DFT results

With DFT-PBEsol, we obtain for Cs2AgF4 (space group I4/mmm) (remark: doubtful: a missing or small moment may come from starting with too little spin, or none) a density of states within about 0.2 eV of the Fermi level of 0.476 states/eV per atom.